First-principles data

## InGaZnO$_{4}$ (indium gallium zinc oxide) (P2/m, No. 10), zirconium-on-gallium substitution (Zr$_\text{Ga}$), Ga and Zn ordered in rows, charge +1, atom: O with 1 Ga at 1.90 Å, 1 Zr at 2.00 Å and 2 Zn at 2.00 to 2.44 Å, 2.0 Å from the defect
r2SCAN meta-GGA results
Bader charge of O (ground state): -1.30 e
change in the Bader charge of O (from the perfect crystal): 0.00 e